When CrNi<sub>6</sub>In in P4/mmm is calculated with DFT-r2SCAN (remark: the magnetic order is undecided), the largest atomic moment is 2.33 μB, the magnetisation is 0.17 T, the size of the spin polarisation at Fermi level is 80 % and the lead of parallel spins over the best other order is 2 meV per magnetic atom.
When Pt5Ag in P-3m1 is calculated with DFT-r2SCAN (remark: the magnetic order is undecided), the largest atomic moment is 0.24 μB, the magnetisation is 0.11 T, the size of the spin polarisation at Fermi level is 20 % and the lead of parallel spins over the best other order is 1 meV per magnetic atom.